a single Ag adatom at a B step (with a triangular microfacet) of Ir(111) by RPBE (remark: the same calculation in r2SCAN+rVV10 missed its lab check on barriers) → upper-terrace diffusion barrier (hopping) 0.087 eV, hop barrier for an adatom attached at the step's foot, moving along the step 0.315 eV, activation energy for hopping down over the step edge, starting at the upper edge 0.259 eV, ESB for a descending hop (descent transition state relative to terrace transition state) 0.125 eV
a single Au adatom at a B step (with a triangular microfacet) of Zr(0001) by RPBE (remark: the same calculation in r2SCAN+rVV10 missed its lab check on barriers; the program warned about an electronic state; the slab's magnetism may be an artefact) → upper-terrace diffusion barrier (hopping) 0.129 eV, hop barrier for an adatom attached at the step's foot, moving along the step 0.291 eV, activation energy for hopping down over the step edge, starting at the upper edge 0.513 eV, ESB for a descending hop (descent transition state relative to terrace transition state) 0.441 eV, activation energy for step descent via the exchange mechanism, starting at the upper edge 0.479 eV, ES barrier for descent by exchange, E_saddle(step) − E_saddle(terrace) 0.408 eV
single adatom of Ni at a step of type A (square microfacet) on Al(111) by DFT (PBEsol) (remark: the same calculation in r2SCAN+rVV10 missed its lab check on barriers; the adatom is metastable, as it's lower once it enters or rearranges the surface; it may sink or react before it hops) → upper-terrace diffusion barrier (hopping) 0.125 eV, hop barrier for an adatom attached at the step's foot, moving along the step 0.821 eV, activation energy for hopping down over the step edge, starting at the upper edge 0.158 eV, ESB for a descending hop (descent transition state relative to terrace transition state) 0.033 eV, activation energy for step descent via the exchange mechanism, starting at the upper edge 0.158 eV, ES barrier for descent by exchange, E_saddle(step) − E_saddle(terrace) 0.033 eV
single adatom of In at a step of type A (square microfacet) on Os(0001) by RPBE (remark: the same calculation in r2SCAN+rVV10 missed its lab check on barriers) → upper-terrace diffusion barrier (hopping) 0.034 eV, hop barrier for an adatom attached at the step's foot, moving along the step 0.388 eV, activation energy for hopping down over the step edge, starting at the upper edge 0.146 eV, ESB for a descending hop (descent transition state relative to terrace transition state) 0.113 eV